gaseous InFCl, name: chlorofluoroindium by G0W0@ωB97X-D3(BJ)//ωB97X-D3(BJ) (remark: not checked against measurements) → binding energy of occupied level 13 counted down from the HOMO, degenerate levels counted once 34.6 eV
gaseous NbF4Cl, name: chlorotetrafluoroniobium by G0W0@ωB97X-D3(BJ)//ωB97X-D3(BJ) (remark: not checked against measurements) → binding energy of occupied level 13 counted down from the HOMO, degenerate levels counted once 35.8 eV, binding energy of occupied level 14 counted down from the HOMO, degenerate levels counted once 36.8 eV
gaseous SiF2(NH2), name: amidodifluorosilicon by G0W0@ωB97X-D3(BJ)//ωB97X-D3(BJ) (remark: not checked against measurements) → binding energy of occupied level 13 counted down from the HOMO, degenerate levels counted once 27.8 eV, binding energy of occupied level 14 counted down from the HOMO, degenerate levels counted once 37.3 eV
gaseous RuO2Br2, name: dibromodioxoruthenium by G0W0@ωB97X-D3(BJ)//ωB97X-D3(BJ) (remark: not checked against measurements) → binding energy of occupied level 13 counted down from the HOMO, degenerate levels counted once 24.5 eV, binding energy of occupied level 14 counted down from the HOMO, degenerate levels counted once 29.5 eV, binding energy of occupied level 15 counted down from the HOMO, degenerate levels counted once 30.4 eV
gaseous IrBr4, name: iridium tetrabromide by G0W0@ωB97X-D3(BJ)//ωB97X-D3(BJ) (remark: not checked against measurements; a ground state's spin is unsure) → binding energy of occupied level 13 counted down from the HOMO, degenerate levels counted once 13.8 eV, binding energy of occupied level 14 counted down from the HOMO, degenerate levels counted once 14.3 eV, binding energy of occupied level 15 counted down from the HOMO, degenerate levels counted once 24.3 eV, binding energy of occupied level 16 counted down from the HOMO, degenerate levels counted once 24.8 eV
gaseous TeO2F, name: fluorodioxotellurium by G0W0@ωB97X-D3(BJ)//ωB97X-D3(BJ) (remark: not checked against measurements) → binding energy of occupied level 13 counted down from the HOMO, degenerate levels counted once 20.8 eV, binding energy of occupied level 14 counted down from the HOMO, degenerate levels counted once 29.0 eV, binding energy of occupied level 15 counted down from the HOMO, degenerate levels counted once 29.7 eV, binding energy of occupied level 16 counted down from the HOMO, degenerate levels counted once 30.4 eV, binding energy of occupied level 17 counted down from the HOMO, degenerate levels counted once 32.0 eV, binding energy of occupied level 18 counted down from the HOMO, degenerate levels counted once 37.0 eV
gaseous Hf(MeCp)(NMe2)2, name: bis(dimethylamido)(methylcyclopentadienyl)hafnium by G0W0@ωB97X-D3(BJ)//ωB97X-D3(BJ) (remark: not checked against measurements) → binding energy of occupied level 13 counted down from the HOMO, degenerate levels counted once 14.7 eV, binding energy of occupied level 14 counted down from the HOMO, degenerate levels counted once 15.1 eV, binding energy of occupied level 15 counted down from the HOMO, degenerate levels counted once 15.7 eV, binding energy of occupied level 16 counted down from the HOMO, degenerate levels counted once 16.6 eV, binding energy of occupied level 17 counted down from the HOMO, degenerate levels counted once 17.6 eV, binding energy of occupied level 18 counted down from the HOMO, degenerate levels counted once 18.0 eV
gaseous CuCp(SMe2), name: (cyclopentadienyl)(dimethyl sulfide)copper by G0W0@ωB97X-D3(BJ)//ωB97X-D3(BJ) (remark: not checked against measurements) → binding energy of occupied level 13 counted down from the HOMO, degenerate levels counted once 16.0 eV, binding energy of occupied level 14 counted down from the HOMO, degenerate levels counted once 16.6 eV, binding energy of occupied level 15 counted down from the HOMO, degenerate levels counted once 17.1 eV, binding energy of occupied level 16 counted down from the HOMO, degenerate levels counted once 20.5 eV, binding energy of occupied level 17 counted down from the HOMO, degenerate levels counted once 21.5 eV, binding energy of occupied level 18 counted down from the HOMO, degenerate levels counted once 23.5 eV
gaseous RhHCl2, name: dichlorohydridorhodium by G0W0@ωB97X-D3(BJ)//ωB97X-D3(BJ) (remark: not checked against measurements; a ground state's spin is unsure) → binding energy of occupied level 13 counted down from the HOMO, degenerate levels counted once 14.1 eV, binding energy of occupied level 14 counted down from the HOMO, degenerate levels counted once 14.2 eV, binding energy of occupied level 15 counted down from the HOMO, degenerate levels counted once 14.8 eV, binding energy of occupied level 16 counted down from the HOMO, degenerate levels counted once 14.8 eV, binding energy of occupied level 17 counted down from the HOMO, degenerate levels counted once 15.2 eV, binding energy of occupied level 18 counted down from the HOMO, degenerate levels counted once 24.7 eV
gaseous CF2I, name: difluoroiodomethyl radical by G0W0@ωB97X-D3(BJ)//ωB97X-D3(BJ) (remark: not checked against measurements) → binding energy of occupied level 13 counted down from the HOMO, degenerate levels counted once 23.5 eV, binding energy of occupied level 14 counted down from the HOMO, degenerate levels counted once 23.9 eV, binding energy of occupied level 15 counted down from the HOMO, degenerate levels counted once 38.5 eV, binding energy of occupied level 16 counted down from the HOMO, degenerate levels counted once 40.3 eV
gaseous CFBr2, name: dibromofluoromethyl radical by G0W0@ωB97X-D3(BJ)//ωB97X-D3(BJ) (remark: not checked against measurements) → binding energy of occupied level 13 counted down from the HOMO, degenerate levels counted once 21.4 eV, binding energy of occupied level 14 counted down from the HOMO, degenerate levels counted once 25.2 eV, binding energy of occupied level 15 counted down from the HOMO, degenerate levels counted once 26.8 eV, binding energy of occupied level 16 counted down from the HOMO, degenerate levels counted once 39.2 eV
gaseous Ti(iPr)(OMe)3, name: isopropyltrimethoxotitanium by G0W0@ωB97X-D3(BJ)//ωB97X-D3(BJ) (remark: not checked against measurements) → binding energy of occupied level 13 counted down from the HOMO, degenerate levels counted once 15.4 eV, binding energy of occupied level 14 counted down from the HOMO, degenerate levels counted once 15.5 eV, binding energy of occupied level 15 counted down from the HOMO, degenerate levels counted once 18.4 eV, binding energy of occupied level 16 counted down from the HOMO, degenerate levels counted once 21.8 eV, binding energy of occupied level 17 counted down from the HOMO, degenerate levels counted once 21.9 eV, binding energy of occupied level 18 counted down from the HOMO, degenerate levels counted once 24.0 eV
gaseous Mo(MeCp)(NO), name: (methylcyclopentadienyl)(nitrosyl)molybdenum by G0W0@ωB97X-D3(BJ)//ωB97X-D3(BJ) (remark: not checked against measurements; a ground state's spin is unsure) → binding energy of occupied level 13 counted down from the HOMO, degenerate levels counted once 14.0 eV, binding energy of occupied level 14 counted down from the HOMO, degenerate levels counted once 14.3 eV, binding energy of occupied level 15 counted down from the HOMO, degenerate levels counted once 14.4 eV, binding energy of occupied level 16 counted down from the HOMO, degenerate levels counted once 14.5 eV, binding energy of occupied level 17 counted down from the HOMO, degenerate levels counted once 14.6 eV, binding energy of occupied level 18 counted down from the HOMO, degenerate levels counted once 14.7 eV
gaseous IrF5, name: iridium pentafluoride by G0W0@ωB97X-D3(BJ)//ωB97X-D3(BJ) (remark: not checked against measurements) → binding energy of occupied level 13 counted down from the HOMO, degenerate levels counted once 18.1 eV, binding energy of occupied level 14 counted down from the HOMO, degenerate levels counted once 18.6 eV, binding energy of occupied level 15 counted down from the HOMO, degenerate levels counted once 18.9 eV, binding energy of occupied level 16 counted down from the HOMO, degenerate levels counted once 19.4 eV, binding energy of occupied level 17 counted down from the HOMO, degenerate levels counted once 19.6 eV, binding energy of occupied level 18 counted down from the HOMO, degenerate levels counted once 20.0 eV
gaseous Ru(C4H6)(CO), name: (butadiene)(carbonyl)ruthenium by G0W0@ωB97X-D3(BJ)//ωB97X-D3(BJ) (remark: not checked against measurements) → binding energy of occupied level 13 counted down from the HOMO, degenerate levels counted once 17.9 eV, binding energy of occupied level 14 counted down from the HOMO, degenerate levels counted once 20.7 eV, binding energy of occupied level 15 counted down from the HOMO, degenerate levels counted once 22.8 eV, binding energy of occupied level 16 counted down from the HOMO, degenerate levels counted once 25.6 eV, binding energy of occupied level 17 counted down from the HOMO, degenerate levels counted once 33.5 eV
gaseous InMe(CF3), name: methyl(trifluoromethyl)indium by G0W0@ωB97X-D3(BJ)//ωB97X-D3(BJ) (remark: not checked against measurements) → binding energy of occupied level 13 counted down from the HOMO, degenerate levels counted once 22.2 eV, binding energy of occupied level 14 counted down from the HOMO, degenerate levels counted once 22.4 eV, binding energy of occupied level 15 counted down from the HOMO, degenerate levels counted once 24.9 eV, binding energy of occupied level 16 counted down from the HOMO, degenerate levels counted once 37.1 eV, binding energy of occupied level 17 counted down from the HOMO, degenerate levels counted once 39.6 eV
gaseous MoCl(CO)4, name: tetracarbonylchloromolybdenum by G0W0@ωB97X-D3(BJ)//ωB97X-D3(BJ) (remark: not checked against measurements) → binding energy of occupied level 13 counted down from the HOMO, degenerate levels counted once 16.8 eV, binding energy of occupied level 14 counted down from the HOMO, degenerate levels counted once 19.2 eV, binding energy of occupied level 15 counted down from the HOMO, degenerate levels counted once 19.6 eV, binding energy of occupied level 16 counted down from the HOMO, degenerate levels counted once 19.8 eV, binding energy of occupied level 17 counted down from the HOMO, degenerate levels counted once 23.8 eV, binding energy of occupied level 18 counted down from the HOMO, degenerate levels counted once 35.1 eV
gaseous RuCp, name: (cyclopentadienyl)ruthenium by G0W0@ωB97X-D3(BJ)//ωB97X-D3(BJ) (remark: not checked against measurements) → binding energy of occupied level 13 counted down from the HOMO, degenerate levels counted once 17.4 eV, binding energy of occupied level 14 counted down from the HOMO, degenerate levels counted once 17.8 eV, binding energy of occupied level 15 counted down from the HOMO, degenerate levels counted once 22.3 eV, binding energy of occupied level 16 counted down from the HOMO, degenerate levels counted once 26.5 eV
gaseous RhH(PF3)3, name: hydridotris(trifluorophosphine)rhodium by G0W0@ωB97X-D3(BJ)//ωB97X-D3(BJ) (remark: not checked against measurements) → binding energy of occupied level 13 counted down from the HOMO, degenerate levels counted once 19.3 eV, binding energy of occupied level 14 counted down from the HOMO, degenerate levels counted once 19.8 eV, binding energy of occupied level 15 counted down from the HOMO, degenerate levels counted once 22.9 eV, binding energy of occupied level 16 counted down from the HOMO, degenerate levels counted once 38.6 eV, binding energy of occupied level 17 counted down from the HOMO, degenerate levels counted once 40.2 eV
gaseous SnH(OMe)2, name: hydridodimethoxotin by G0W0@ωB97X-D3(BJ)//ωB97X-D3(BJ) (remark: not checked against measurements) → binding energy of occupied level 13 counted down from the HOMO, degenerate levels counted once 15.7 eV, binding energy of occupied level 14 counted down from the HOMO, degenerate levels counted once 17.1 eV, binding energy of occupied level 15 counted down from the HOMO, degenerate levels counted once 22.0 eV, binding energy of occupied level 16 counted down from the HOMO, degenerate levels counted once 30.0 eV, binding energy of occupied level 17 counted down from the HOMO, degenerate levels counted once 30.4 eV
gaseous TaCl5(C2H4), name: pentachloro(ethylene)tantalum by G0W0@ωB97X-D3(BJ)//ωB97X-D3(BJ) (remark: not checked against measurements) → binding energy of occupied level 13 counted down from the HOMO, degenerate levels counted once 25.5 eV, binding energy of occupied level 14 counted down from the HOMO, degenerate levels counted once 25.5 eV
gaseous ZrCl4(NCMe), name: (acetonitrile)tetrachlorozirconium by G0W0@ωB97X-D3(BJ)//ωB97X-D3(BJ) (remark: not checked against measurements) → binding energy of occupied level 13 counted down from the HOMO, degenerate levels counted once 23.9 eV, binding energy of occupied level 14 counted down from the HOMO, degenerate levels counted once 26.4 eV, binding energy of occupied level 15 counted down from the HOMO, degenerate levels counted once 30.4 eV, binding energy of occupied level 16 counted down from the HOMO, degenerate levels counted once 38.3 eV
gaseous V(NHMe)4, name: tetrakis(methylamido)vanadium by G0W0@ωB97X-D3(BJ)//ωB97X-D3(BJ) (remark: not checked against measurements) → binding energy of occupied level 13 counted down from the HOMO, degenerate levels counted once 14.4 eV, binding energy of occupied level 14 counted down from the HOMO, degenerate levels counted once 15.3 eV, binding energy of occupied level 15 counted down from the HOMO, degenerate levels counted once 15.8 eV, binding energy of occupied level 16 counted down from the HOMO, degenerate levels counted once 21.0 eV, binding energy of occupied level 17 counted down from the HOMO, degenerate levels counted once 26.1 eV
gaseous GeF4(NHMe2), name: (dimethylamine)tetrafluorogermanium by G0W0@ωB97X-D3(BJ)//ωB97X-D3(BJ) → binding energy of occupied level 13 counted down from the HOMO, degenerate levels counted once 17.8 eV, binding energy of occupied level 14 counted down from the HOMO, degenerate levels counted once 18.6 eV, binding energy of occupied level 15 counted down from the HOMO, degenerate levels counted once 19.9 eV